The (010) surface of CaPbZr2O6 (Pmc21) was studied in r2SCAN meta-GGA (remark: perhaps lowered by a distortion), where its surface energy equals 1.1 J/m^2.